Relaxed structures from a DFT study of interstitial O near the interface of amorphous Al2O3 on amorphous In3GaZn2O8

They can include metastable forms and reference structures, such as a clean host or a free molecule. Learned potentials proposed many of the starting structures, and made any amorphous part.

A periodic cell (Al104Ga20In60O317Zn40, charge +1, net moment 1 μB), relaxed in HSE06:
541
Lattice="11 11 0 -11 11 0 0 0 26.1985" pbc="T T T"
O -3.461 9.476 0.243
O 7.54 9.462 0.239
O 0.325 10.062 0.205
O 0.324 21.058 0.202
In -2.767 3.522 0.402
In -2.752 14.525 0.388
O -5.473 7.19 0.604
O 5.531 7.175 0.598
In 2.582 3.759 0.653
In 2.579 14.753 0.659
Zn -4.073 11.238 0.792
Zn 6.931 11.217 0.808
Zn -7.4 11.342 0.765
Zn 3.591 11.337 0.772
O -1.752 5.163 1.014
Ga -5.26 5.309 1.04
O -1.759 16.173 1.015
Ga -5.258 16.296 1.037
In 3.468 7.47 1.091
O 1.319 7.717 1.133
In -1.612 9.105 1.067
O -5.007 14.205 1.137
O 5.992 14.191 1.134
In 3.464 18.468 1.094
O 1.313 18.712 1.135
In -1.617 20.087 1.072
O 3.87 5.227 1.41
In 0.101 6.02 1.403
O 3.87 16.225 1.413
In 0.101 17.011 1.411
Zn 0.057 2.424 1.608
Zn 0.062 13.407 1.614
O -1.812 2.251 1.7
O -7.727 9.675 1.74
O 3.272 9.672 1.745
O -1.81 13.26 1.698
Zn -9.664 9.708 1.944
Zn 1.336 9.716 1.948
O -7.691 13.04 1.908
O 3.299 13.032 1.92
O 1.058 3.973 2.266
O 1.055 14.97 2.27
O -1.518 7.494 2.379
O -5.136 11.14 2.422
O 5.854 11.119 2.432
O -1.534 18.487 2.396
O -2.13 10.505 2.571
O 8.855 10.496 2.566
O -10.124 11.793 2.552
O 0.869 11.791 2.574
O -4.462 5.674 2.737
Zn -2.522 5.737 2.71
O -4.469 16.672 2.745
Zn -2.529 16.726 2.715
In -5.642 13.139 2.771
In 5.357 13.12 2.762
O -7.076 7.268 3.149
O 3.926 7.274 3.144
Zn 4.139 5.19 3.409
Zn 4.123 16.172 3.414
Zn -2.122 2.71 3.531
Ga -0.668 11.083 3.512
Ga 10.333 11.089 3.47
Ga -8.646 12.536 3.458
Ga 2.35 12.532 3.479
Zn -2.11 13.719 3.526
O 0.585 6.504 3.595
In -6.737 9.446 3.571
O 0.266 9.442 3.635
In 4.271 9.445 3.575
O 0.579 17.5 3.6
O 0.252 20.443 3.626
O -3.829 12.976 3.93
O 7.163 12.956 3.934
O -1.547 4.494 4.002
O -1.548 15.502 4.016
Ga -0.776 7.74 4.086
In -3.734 10.71 4.127
Ga -0.788 18.734 4.1
O -4.862 8.945 4.191
O 6.146 8.935 4.192
In 7.265 10.703 4.154
O -6.263 14.521 4.186
O 4.732 14.502 4.168
In 0.662 4.44 4.302
Zn 2.326 7.106 4.287
O 3.518 11.334 4.296
O -7.462 11.354 4.276
In 0.657 15.435 4.305
Zn 2.321 18.101 4.288
O -0.956 1.472 4.586
In -4.573 6.912 4.554
In 6.442 6.912 4.57
O -0.948 12.494 4.605
O 2.677 5.273 4.821
O 2.673 16.265 4.83
O 1.792 2.583 4.867
O 1.774 13.573 4.889
O -2.453 7.15 4.952
O -2.45 18.146 4.992
O -8.075 8.712 5.214
O 2.951 8.69 5.239
Zn 1.2 9.492 5.393
Zn 1.168 20.501 5.392
O -2.152 10.191 5.548
O 8.82 10.18 5.601
In -4.657 13.899 5.601
In 6.3 13.89 5.587
O -4.138 5.009 5.655
O -4.122 16.005 5.662
O -0.157 8.112 5.877
O -0.161 19.103 5.88
In -2.032 4.991 6.022
Zn -6.64 11.508 6.02
O -4.617 11.508 5.975
Zn 4.335 11.493 6.047
O 6.348 11.492 5.989
In -2.021 15.996 6.048
In 3.166 3.867 6.166
O -5.844 6.944 6.235
In 3.109 14.868 6.21
O 0.109 4.89 6.267
O 5.19 6.948 6.262
O 0.124 15.867 6.282
Zn 1.179 1.605 6.502
In -1.841 12.061 6.466
In 9.184 12.054 6.467
Zn 1.163 12.583 6.529
O -6.442 13.387 6.595
O 4.518 13.385 6.602
O -2.897 2.949 6.698
O -2.867 13.964 6.746
In -2.125 8.423 6.762
In -2.11 19.411 6.822
O -9.876 10.683 6.874
O 1.183 10.65 6.89
Zn 0.38 6.597 7.047
In 3.898 8.242 7.123
In -7.12 8.262 7.086
Zn 0.383 17.589 7.059
Zn -5.162 5.47 7.269
Zn -5.108 16.481 7.293
O -0.407 2.186 7.365
O -0.399 13.026 7.502
O -1.665 6.459 7.587
O -6.655 10.284 7.57
O 4.339 10.267 7.608
O -1.641 17.428 7.636
O 2.167 2.834 7.729
O 2.129 13.813 7.757
O 1.782 7.758 7.885
O -3.82 8.754 7.899
O 1.775 18.79 7.86
O 7.202 8.753 7.974
In -4.54 10.773 7.978
In 6.469 10.759 7.992
O 4.161 15.703 8.045
O 4.196 4.713 8.051
Ga 0.945 9.472 8.248
Ga 0.935 20.504 8.243
O -2.619 11.549 8.376
O 8.389 11.593 8.395
In -6.94 13.549 8.668
In 4.006 13.506 8.69
O -0.803 9.173 8.838
In -3.182 13.78 8.843
In 7.763 13.794 8.764
O -0.809 20.168 8.806
O -4.184 4.818 8.877
O -5.003 12.724 8.927
O 5.962 12.706 8.92
O -4.156 15.837 8.906
In 0.41 3.045 9.016
In 0.384 14 9.11
Zn -2.429 5.688 9.166
O -6.623 8.011 9.167
O 4.4 7.987 9.223
Zn -2.342 16.599 9.246
O -1.547 3.95 9.605
O -1.541 14.846 9.713
Zn 2.241 7.493 9.836
In -4.468 8.124 9.76
O -9.134 9.648 9.844
In -7.005 10.072 9.828
In 3.986 10.071 9.845
Zn 2.23 18.535 9.81
In 6.583 8.152 9.867
O 1.853 9.62 9.86
O -7.628 12.04 9.906
In 4.828 5.271 9.992
O 3.313 12.025 9.968
In 4.738 16.22 9.996
O 0.015 1.254 10.071
O -4.903 10.14 10.166
O 6.093 10.173 10.183
In -1.685 11.077 10.152
In 9.328 11.159 10.185
O -0.077 12.296 10.338
O 1.756 3.804 10.41
O -2.535 7.233 10.398
Ga -0.873 8.072 10.373
O 1.805 14.796 10.389
O -2.503 18.198 10.413
Ga -0.876 19.091 10.35
Zn -9.365 11.499 10.622
O 0.477 6.894 10.661
Zn 1.578 11.439 10.679
O -6.373 14.32 10.691
O 4.593 14.271 10.695
O 0.494 17.949 10.659
O 8.017 12.828 10.824
Zn -5.02 12.623 10.908
O -2.993 12.67 10.863
Zn 5.968 12.67 10.909
O -5.047 6.52 11.042
O 3.163 17.334 11.023
O 3.179 6.3 11.066
O 6.003 6.527 11.139
O -1.163 9.53 11.549
Ga -7.977 13.921 11.527
O -1.222 20.541 11.529
In -1.97 3.412 11.624
Ga 2.966 13.861 11.579
In 1.38 16.354 11.848
In 1.348 5.327 11.869
In -1.773 13.96 11.877
O -7.221 9.496 12.021
O 3.73 9.537 12.026
Zn -3.292 6.641 12.193
Zn -3.135 17.424 12.164
In -6.526 7.437 12.271
In 4.473 7.489 12.274
O -8.661 12.375 12.261
O 2.127 12.381 12.314
O -0.138 14.966 12.435
O -0.217 3.788 12.483
O -3.024 15.558 12.617
O -0.289 0.862 12.748
O -3.125 4.741 12.678
O 6.209 8.549 12.75
O -5.563 12.171 12.673
O 5.444 12.228 12.691
O -4.742 8.42 12.766
Zn -5.424 10.267 12.774
Zn 5.537 10.341 12.787
O 2.912 15.19 12.848
O 2.801 4.109 12.919
O 9.556 12.164 13.248
Ga -1.076 9.015 13.335
O -0.96 12.411 13.325
Ga -1.086 20.002 13.321
O -2.313 18.628 13.529
O -2.283 7.628 13.565
Ga 0.863 12.458 13.609
Ga 1.316 1.492 13.705
In -8.474 9.366 13.68
In 2.465 9.422 13.665
O 0.618 8.382 13.751
O 0.62 19.428 13.787
O 0.741 5.654 13.948
O 3.412 7.484 14.001
O 0.826 16.705 13.975
O 3.436 18.463 14.014
Al -0.119 4.168 14.182
Ga -5.085 13.028 14.194
Ga 5.951 13.016 14.245
O -5.317 14.875 14.204
Al -0.044 15.218 14.159
Al -3.483 4.239 14.346
Zn 3.899 4.561 14.332
O 5.699 14.857 14.276
Al -3.469 15.21 14.286
Zn 3.866 15.462 14.398
O -3.288 13.415 14.473
O 7.755 13.432 14.536
In 7.097 8.513 14.617
O -9.436 10.954 14.596
O 1.373 10.958 14.558
In -3.875 8.491 14.66
O -4.667 10.418 14.685
O 6.38 10.485 14.717
O 0.799 2.793 14.815
O 0.953 13.897 14.754
Al 0.701 7.063 14.931
O -1.564 9.955 14.87
O 9.48 9.999 14.873
O -1.555 15.485 15.041
Al 0.727 18.091 14.962
O -1.594 4.484 15.088
In -1.847 12.092 15.227
O -3.731 5.704 15.42
In 9.09 12.081 15.438
O -3.726 16.686 15.367
O 3.05 9.351 15.725
O -7.895 9.313 15.757
O 4.052 5.743 15.921
O -0.802 7.247 15.893
Al -7.351 7.582 15.88
Al 3.622 7.606 15.855
O -5.766 12.565 15.911
O 4.055 16.742 15.944
O -0.81 18.25 15.877
Al -2.044 5.977 16.01
O -5.38 7.66 15.994
O 5.612 7.669 15.963
O 5.254 12.571 15.958
Al -2.033 16.951 15.961
O 1.904 6.823 16.159
O 1.916 17.846 16.206
O 2.969 3.503 16.305
Al -1.23 8.961 16.334
Al -9.101 10.477 16.323
Al 1.823 10.517 16.269
Al -4.865 11.055 16.295
Al 6.116 11.053 16.341
O 3.011 14.515 16.306
Al -1.223 19.957 16.323
Al 5.769 5.849 16.415
Al -5.24 5.845 16.454
Al 1.225 13.639 16.519
Al 1.214 2.632 16.625
O 8.073 8.5 16.622
Al 2.36 5.17 16.706
O -2.917 8.459 16.661
O -0.612 13.067 16.694
Al 2.369 16.174 16.724
O -0.631 2.046 16.803
O -3.189 11.411 16.787
O 0.294 9.715 16.945
O 7.779 11.388 16.899
O -8.947 12.119 16.899
O 2.047 12.133 16.892
O 0.315 20.706 16.938
O 0.602 4.322 17.031
Al -6.474 13.859 16.954
Al 4.534 13.861 16.99
O 0.645 15.315 17.049
O -5.27 15.17 17.227
O 5.73 15.171 17.269
Al -1.23 3.606 17.443
O -5.502 9.841 17.411
O 5.473 9.826 17.416
Al -1.221 14.581 17.405
Al -4.465 8.271 17.525
Al 6.538 8.274 17.504
O -2.115 16.159 17.541
O -2.122 5.173 17.587
O -2.958 13.887 17.836
O -7.153 7.727 17.894
O 3.809 7.734 17.86
O 8.034 13.894 17.874
O -4.388 6.403 18.012
O -4.382 17.41 17.97
Al -3.738 15.451 18.121
Al -3.749 4.466 18.161
O -8.403 10.243 18.216
O 2.581 10.255 18.224
Al -3.097 12.231 18.346
Al -6.91 9.383 18.356
Al 4.062 9.382 18.357
Al 7.874 12.253 18.434
O 2.507 5.306 18.455
O -6.805 13.029 18.454
O 4.186 13.025 18.48
O 2.532 16.303 18.473
Al 0.826 9.629 18.683
Al -8.465 12.127 18.728
Al 2.522 12.129 18.727
Al 0.828 20.624 18.685
O 1.412 2.592 18.758
O 1.417 13.581 18.811
Al 2.677 6.961 18.966
Al 2.691 17.96 18.978
Al 1.076 4.39 19.119
Al 1.087 15.377 19.1
O -0.796 3.514 19.221
O 1.306 8.009 19.176
O -4.542 11.623 19.171
O 6.427 11.619 19.206
O -0.806 14.506 19.194
O 1.313 19.007 19.174
O 6.799 8.55 19.257
O -4.204 8.554 19.273
O -0.863 9.11 19.278
O -0.857 20.113 19.277
O -1.68 11.895 19.359
O 9.312 11.9 19.401
Al -0.127 1.858 19.533
O 0.014 5.778 19.466
O -10.207 11.229 19.544
Al -0.126 12.863 19.543
O 0.024 16.768 19.454
O 0.777 11.22 19.561
Al -3.813 6.829 19.733
Al -3.807 17.818 19.701
O -3.519 4.76 19.911
Al -0.362 7.463 19.927
O -3.517 15.766 19.872
Al -0.353 18.452 19.916
Al -1.591 5.069 19.98
Al -5.936 12.566 19.971
Al 5.032 12.559 20.006
Al -1.583 16.059 19.956
O -2.093 17.829 20.03
O -2.101 6.835 20.059
O -6.493 9.384 20.147
O 4.498 9.37 20.144
Al -4.647 10.02 20.302
Al 6.339 10.002 20.309
Al -1.54 10.373 20.266
Al 9.451 10.359 20.276
O -7.666 11.905 20.404
O 3.314 11.891 20.424
O 3.409 6.787 20.554
O 3.409 17.798 20.575
O 1.816 4.323 20.905
O -5.096 6.414 20.903
O 5.906 6.41 20.874
O 1.815 15.332 20.917
O -5.109 13.863 20.967
O 5.881 13.853 20.991
O -3.05 10.238 21.068
O 7.94 10.229 21.072
O 0.442 1.92 21.259
Al -6.199 7.794 21.316
Al 4.799 7.782 21.3
O 0.423 12.917 21.279
Al -4.889 15.66 21.327
O -5.454 11.399 21.387
O 5.528 11.382 21.409
Al 6.104 15.656 21.351
O -8.947 9.843 21.541
Al -7.231 10.504 21.484
Al 3.759 10.486 21.497
Al -10.065 11.208 21.469
Al 0.935 11.206 21.466
O -1.187 4.656 21.649
O 0.119 7.448 21.638
O 2.044 9.831 21.552
O -1.184 15.655 21.633
O 0.125 18.449 21.627
Al 2.916 5.512 21.655
O -0.611 10.426 21.738
O 10.392 10.425 21.736
Al 2.916 16.515 21.668
O -4.861 8.827 21.969
O 6.136 8.811 21.96
Al 1.345 3.114 22.1
Al 1.344 14.113 22.098
O 4.333 4.59 22.215
O 4.331 15.588 22.233
Al -4.513 12.71 22.303
Al 6.482 12.691 22.321
Al 1.666 8.171 22.396
Al 1.671 19.174 22.393
Al 0.076 5.775 22.537
Al 0.082 16.773 22.525
O -7.409 8.302 22.589
O 3.592 8.289 22.578
Al -3.472 9.605 22.656
Al 7.517 9.596 22.66
O -2.856 13.316 22.692
O 8.139 13.31 22.701
O 1.854 6.318 22.806
O -3.846 15.87 22.83
O 1.853 17.326 22.815
O -3.85 4.868 22.852
Al -2.209 4.12 22.994
O -8.268 13.433 23.016
O 2.727 13.426 23.022
Al -2.202 15.123 22.983
O 0.607 4.063 23.339
O -7.048 10.938 23.287
O 3.94 10.92 23.304
O 0.609 15.065 23.338
Al -0.582 10.011 23.431
O -10.009 11.436 23.423
O 0.985 11.426 23.433
Al -0.588 21.008 23.43
O -2.055 8.918 23.466
Al -6.883 14.41 23.519
Al 4.113 14.401 23.529
O -2.06 19.915 23.465
O -3.997 11.107 23.56
O 6.992 11.096 23.562
O -5.442 13.396 23.686
O 5.551 13.383 23.701
O -1.227 5.9 23.771
O -1.227 16.9 23.756
O 0.709 8.818 23.861
Al -8.38 11.873 23.879
Al 2.614 11.867 23.885
O 0.709 19.823 23.858
O -6.031 6.465 24.077
O 4.968 6.453 24.067
Al -4.49 5.785 24.245
Al -6.898 7.929 24.216
Al 4.103 7.917 24.208
Al -4.489 16.774 24.23
Al -5.616 10.826 24.335
Al 5.377 10.812 24.342
Al -2.48 12.52 24.255
Al 8.531 12.531 24.267
Al -1.796 7.398 24.413
Al -1.796 18.392 24.407
O -1.68 3.363 24.607
O -1.199 11.329 24.562
O 9.806 11.329 24.56
O -1.678 14.369 24.601
O -3.491 7.142 24.835
O -5.656 9.124 24.81
O 5.348 9.107 24.803
O -3.49 18.127 24.828
Al 0.054 3.833 24.972
Al 0.056 14.832 24.97
O 2.781 8.053 25.342
O -7.011 14.394 25.3
O 3.988 14.383 25.31
O 2.777 19.057 25.348
Al 0.506 0.593 25.356
Al 0.5 11.596 25.357
O -8.678 11.602 25.549
O -4.424 4.65 25.598
Al 0.981 8.411 25.62
O 2.317 11.609 25.558
O -3.563 12.8 25.644
O 7.436 12.791 25.648
Al -5.333 13.592 25.589
Al 5.659 13.566 25.598
O -4.43 15.629 25.577
Al 0.977 19.41 25.618
O 0.431 2.312 25.849
O -0.777 7.781 25.788
Al -4.498 8.233 25.815
Al 6.505 8.217 25.81
O -5.834 11.773 25.823
O 5.165 11.753 25.834
O -0.779 18.777 25.785
O 0.426 13.313 25.852
O 1.008 4.926 25.973
O 1.007 15.923 25.978
